Computed values

compound & space group & case & method & remark & result \\
\hline
GaAs(110) with OH on every surface Ga and H on every surface As, one per atom & - & reaction O-H* + InMe3 → O-InMe2* + CH4 (first ligand exchange), 1.35 nm² cell & transition-state theory on ωB97M-V//r²SCAN+rVV10 & r2SCAN+rVV10 missed its lab check on barriers & log10 of the surface reaction rate constant in s⁻¹, starting from the adsorbed state, at 300 °C 6.0; log10 of the surface reaction rate constant in s⁻¹, starting from the adsorbed state, at 400 °C 7.1 \\
one hydrogen atom on free-standing monolayer hexagonal BN with a 21.8° tilt boundary made of pentagons and heptagons, with B–B bonds & - & the relaxed defect's two sides differ, and one is called the upper & transition-state theory on rev-vdW-DF2 on r²SCAN+rVV10 geometries & not checked against measurements; the atom probably desorbs more easily than it passes; rough, by a factor of ten or more; no tunnelling & base-10 log of the rate constant for penetrating the sheet in s⁻¹, from the site reached on landing from above, at 25 °C -15.3; base-10 log of the rate constant for penetrating the sheet in s⁻¹, from the site reached on landing from above, at 400 °C 0.6 \\
ZnS in the cubic F-43m structure with 3.12% of the S atoms replaced by Cl (8.0×10²⁰ cm⁻³) & - & periodic array of neutral dopants, at the undoped r2SCAN lattice, no spin-orbit coupling & LAK on r²SCAN geometries & the same calculation in HSE06 missed its lab check & optical band gap widening of the undoped host with the same number of electrons in the rigid-band model 1.041 eV; rigid-band electron optical effective mass of the undoped host at equal carrier density 0.462 m_0; bare plasma frequency ω$_{p}$ of the pristine host under rigid-band n-type doping to the same carrier density 1.54 eV \\
oxygen interstitial close to the amorphous Al$_{2}$O$_{3}$/amorphous InGaZn$_{4}$O$_{7}$ interface & - & 0.1 Å into the amorphous Al2O3 from interface 1, bonded to 2 O at charge +2, bonded to 2 Al + 3 Zn at charge -2, Fermi level at the VBM of amorphous InGaZn4O7, against O2 molecules & r2SCAN meta-GGA & one site in one model; not converged with the cell's size; its depth differs with its charge; not checked against measurements & defect formation energy in charge state +2 0.89 eV \\
shorted metal-ferroelectric-metal structure of Pca2_1 ZrO$_{2}$(001) with Ti-terminated TiN(111) as top and bottom electrodes & - & 8 cation planes thick, rock-salt TiN strained to fit the film, abrupt single-domain model, polarization counted from cubic fluorite, with 1/2 O removed and 1/2 F added for each outermost cation at its top interface, at the top electrode & PBEsol on r²SCAN+rVV10 geometries & the same calculation in r2SCAN+rVV10 missed its lab check; a band edge is near the Fermi level in r2SCAN+rVV10, so carriers may spill into the film; electrons in the film probably pin an interface's barrier; includes any change in the interface's bonding & Φ$_{n}$(P away from electrode) − Φ$_{n}$(P toward electrode) 0.04 eV \\
Mo((CH3)3CN)2(N(CH3)2)2 adsorbed on Si-terminated tetragonal MoSi2(112) precovered with 2.4 N(CH3)2 per nm² & - & 1.65 nm² cell & rev-vdW-DF2 & - & net charge of the adsorbed species by Bader analysis -0.55 e; ΔΦ$_{ads}$ -0.87 eV; harmonic ν$_{max}$ of the adsorbate 3069 cm-1 \\
monoclinic HfO2 & P21/c & Ba on Hf's site next to a vacancy of O, on the O site with 3 Hf neighbours at a mean 2.08 Å, net spin 1 μB at charge +1 and 0 μB at charge 0 & HSE06 hybrid DFT & one charge is never the lowest (negative U) & charge-state transition level (0/+) referenced to the VBM 0.70 eV; charge-state transition level (0/+) under the CBM 5.02 eV \\
interstitial Cl in a-InGaZnO$_{4}$ at a reduced density of 5.24 g/cm³ & - & Fermi level at the conduction band minimum, against ½Cl2 & HISS & a learned potential made the glass; not checked against measurements & SD of E$_{form}$ over sites (charge state -1) 0.22 eV \\
Co & Fm$\bar{3}$m & Ti_Co-O_i pair, 108-site supercell, 1.83 Å apart, sharing 3 host neighbours, O beside 3 Co & RPBE on rescaled r²SCAN geometries & not checked against measurements & binding energy of the complex (positive if association is favoured) 0.142 eV \\
monoclinic (P21/c) Hf0.5Zr0.5O2 & - & clamped to the polar phase's (011) plane at -2% biaxial strain, in its own lowest orientation, one quasi-random Hf16Zr16O64 cell & r²SCAN+rVV10 & not checked against measurements & energy referenced to the polar Pca21 film -34.4 meV per formula unit \\
H_Ni in NiAl(100) (Al-terminated, site depth 4.3 Å) & - & H sits at the side of the vacancy, whose formation is included & BEEF-vdW on rescaled rev-vdW-DF2 geometries & the same calculation in rev-vdW-DF2 missed its lab check on pure metals; the clean slab may be magnetic; run without spin, though it may be magnetic & substitution energy E$_{sub}$, H on Ni site, μ_H = ½ μ(H$_{2}$, gas), μ_Ni = μ(ferromagnetic bulk Ni) 1.87 eV \\
GeSe$_{2}$ glass & - & one N2 molecule, at one cell's lowest site, centred 3.5 Å from the nearest atom of the undisturbed glass, closest contact N to Se 3.53 Å & r²SCAN on r²SCAN+rVV10 geometries & not checked against measurements; a learned potential made the glass & insertion energy (from the gas phase, negative when bound) -0.03 eV \\
Si-substituted GaAlAs$_{2}$ (P-4m2, 6.25% of Ga atoms replaced, dopant density 6.8×10²⁰ cm⁻³) & - & ordered alloy, periodic array of neutral dopants, at the undoped r2SCAN lattice, no spin-orbit coupling & TASK on r²SCAN geometries & the same calculation in HSE06 missed its lab check & rigid-band electron optical effective mass of the undoped host at equal carrier density 0.337 m_0; bare plasma frequency ω$_{p}$ of the pristine host under rigid-band n-type doping to the same carrier density 1.67 eV \\
TiRuP & P$\bar{6}$2m & - & RPBE & not checked against measurements; the lattice has imaginary phonons at 295 K in one or more functionals & S$_{F}$, summed over both spins 20.8 Å⁻²; average Fermi velocity 2.07 ×10⁵ m/s; DOS at E$_{F}$ 1.09 states/(eV atom) \\
HF/GeO$_{2}$(110) (rutile, 0.9 molecules nm⁻² adsorbed on the clean surface) & - & reaction HF(g) → HF(surface, split or whole), 1.07 nm² cell & r²SCAN+rVV10 & not checked against measurements; sensitive to the slab's thickness & mean ΔE$_{rxn}$ from zero up to this coverage -1.94 eV \\
zinc-blende GeSi & F-43m & Rh on Ge's site, ordered model, neutral, 1 unpaired electron, 1e20 defects/cm³ & r²SCAN + T-matrix and Boltzmann transport & this method missed its lab check; leaves out scattering by the defect's spin or reorientation; rough, as its electronic state depends on the k-points; the real, disordered material conducts heat much less well & average defect scattering rate of 0.5 THz phonons from the force-constant difference alone 0.26 ns⁻¹; average defect scattering rate of 1 THz phonons from the force-constant difference alone 8.0 ns⁻¹; average defect scattering rate of 1.5 THz phonons from the force-constant difference alone 260 ns⁻¹; average defect scattering rate of 2 THz phonons from the force-constant difference alone 120 ns⁻¹; average defect scattering rate of 3 THz phonons from the force-constant difference alone 59 ns⁻¹; average defect scattering rate of 4 THz phonons from the force-constant difference alone 64 ns⁻¹ \\